Formula, Space group, System, Method, Remark, Result
(110) Ag2CuAl surface, "P4mm, No. 99", 8.5 Å film, HSE06 hybrid DFT, doubtful, electronic DOS in a window of about ±0.2 eV centered on the Fermi energy 0.307 states/eV per atom
(110) Sc3Ru2Cu surface, "P4/mmm, No. 123", 9.1 Å film, HSE06 hybrid DFT, doubtful, electronic DOS in a window of about ±0.2 eV centered on the Fermi energy 0.511 states/eV per atom
(001) BaNiGa2 surface, "Cmcm, No. 63", 10.6 Å film, r2SCAN meta-GGA, -, electronic DOS in a window of about ±0.2 eV centered on the Fermi energy 0.609 states/eV per atom
(11-20) CsPrS2 surface, "R-3m, No. 166", 8.4 Å film, DFT (PBEsol), doubtful, electronic DOS in a window of about ±0.2 eV centered on the Fermi energy 1.672 states/eV per atom
(110) Ca2NiCuSn4 surface, "Amm2, No. 38", 7.8 Å film, HSE06 hybrid DFT, -, electronic DOS in a window of about ±0.2 eV centered on the Fermi energy 0.483 states/eV per atom
(100) Zr2AlSi2 surface, "Immm, No. 71", 3.9 Å film, DFT-LDA, -, electronic DOS in a window of about ±0.2 eV centered on the Fermi energy 0.772 states/eV per atom
HfRhSi, -, "(100)-oriented film, about 13 Å thick", HSE06 hybrid DFT, -, electronic DOS in a window of about ±0.2 eV centered on the Fermi energy 0.399 states/eV per atom
Hf4GaGeC2, "P-6m2, No. 187", -, r2SCAN+rVV10, -, electronic DOS in a window of about ±0.2 eV centered on the Fermi energy 0.321 states/eV per atom
(100) ZrPd3 surface, "I4/mmm, No. 139", 5.9 Å film, DFT-LDA, -, electronic DOS in a window of about ±0.2 eV centered on the Fermi energy 0.750 states/eV per atom
VCr, Cmmm, "(010) surface, 8.3 Å film", DFT (PBEsol), -, electronic DOS in a window of about ±0.2 eV centered on the Fermi energy 0.989 states/eV per atom
CrIr5, -, "(10-10)-oriented film, about 12 Å thick ({11-20} on the underlying hexagonal axes)", DFT (PBEsol), -, electronic DOS in a window of about ±0.2 eV centered on the Fermi energy 1.250 states/eV per atom
Zr2Si (dizirconium silicide), "I4/mmm, No. 139", "(100) surface, 9.7 Å film", DFT (PBEsol), -, electronic DOS in a window of about ±0.2 eV centered on the Fermi energy 0.995 states/eV per atom
(100) Ti2Pt2Pd surface, "P4/mbm, No. 127", 10.9 Å film, r2SCAN+SOC, -, electronic DOS in a window of about ±0.2 eV centered on the Fermi energy 0.898 states/eV per atom
CuGa2Te4, I-42m, -, DFT (PBEsol), -, electronic DOS in a window of about ±0.2 eV centered on the Fermi energy 0.457 states/eV per atom
HfTi4C2N3, C2/m, -, DFT (PBEsol), -, electronic DOS in a window of about ±0.2 eV centered on the Fermi energy 0.324 states/eV per atom; Hill-averaged shear modulus G_H 198.9 GPa; isotropic Young's modulus in the Voigt–Reuss–Hill (VRH) scheme 481.7 GPa; Poisson's ratio (Hill) 0.211; v_L (polycrystal) 8.672 km/s; shear sound speed (polycrystalline) 5.247 km/s
(001) Pt6Cu5Sb surface, "Immm, No. 71", 5.9 Å film, r2SCAN+SOC, -, electronic DOS in a window of about ±0.2 eV centered on the Fermi energy 0.516 states/eV per atom